Simulation summary

Within LAK on r²SCAN geometries, an H atom (neighbours Zn at 1.67 Å (which has 5 O), Ga at 1.80 Å (4 O), Zn at 2.19 Å (4 O); nearest O at 2.35 and 2.50 Å) at interstitial H (charge -1; as H on metal; nearest metals Zn at 1.7 Å, Ga at 1.8 Å, Zn at 2.2 Å, Ga at 2.9 Å and Ga at 3.1 Å) in low-density a-InGaZnO4 model with ρ = 5.53 g·cm⁻³ (remark: such values missed their lab check, which had only other elements; a learned potential made the glass; usually not the lowest form at this charge) is found to have a ²H quadrupole coupling C_Q (eQV_zz/h) of 0.075 MHz and an asymmetry η_Q of the quadrupole coupling tensor of 0.19.